Computed values

Ac7K4Cl25 (P21/m) by r2SCAN => net magnetization 0.00 μB per atom
FeLi3SiO5 (C2) by PBE+U => V/N 8.4 Å³ per atom
V2FeO5 (P1) by r2SCAN+U => V/N 10.1 Å³ per atom
La2B7C (P4bm), without spin polarization by PBE => G 165 GPa, Young modulus 380 GPa
PdAsPO6 (P312) by r2SCAN => formation enthalpy -1.38 eV/atom
UNa3F8 (I4/mmm) by r2SCAN => compression modulus 50 GPa
Al5C3N (R-3m), without spin polarization by r2SCAN => ρ 3.02 g/cm3, cohesive energy (E_coh) 5.53 eV/atom, N(EF) 0.05 per eV per atom [experiment: Al5C3N (P63mc): density 3.039 g/cm³ (X-ray density, X-ray diffraction)]
suredaite (SnPbS3) by r2SCAN+rVV10 => exothermicity of the O2 uptake reaction 4.24 eV per molecule, first-step gravimetric O2 capacity 22.7 %
SmBO3 (Pnma) by PBE => compression modulus 114 GPa
Yb2Ga (Pnma) by r2SCAN => V/N 25.9 Å³ per atom
NbAgLi2O4 (Pmn21) by r2SCAN => net magnetization 0.00 μB per atom
antiperovskite Lu3AlC (Pm-3m) by r2SCAN => V/N 21.0 Å³ per atom
NpLuO4 (P4/mmm) by r2SCAN => formation enthalpy -3.58 eV/atom
NaKS (Pnma) by r2SCAN+rVV10 => ρ 2.13 g/cm3, energy relative to the most stable decomposition products -39 meV per atom, cohesive energy (E_coh) 3.02 eV/atom
TlBCl4 (P-1), compare: structure by RPBE against the same structure => RPBE energy relative to the lower-energy structure reported for its trial 11 meV per atom
La2FeAlO6 (P21/c), element: Fe by PBEsol+U+V => average linear-response Hubbard U 6.15 eV, mean extended Hubbard parameter V for metal–ligand pairs (linear response) 0.94 eV, PBEsol+U+V d-orbital weight at the VBM 11 %